DFT results

PBEsol on rescaled r2SCAN geometries run on Ta2N (P-3m1) (remark: not checked against measurements) finished: bulk ballistic conductance per area at 300 K (along [1-210]) = 0.692 ×10¹⁵ S/m²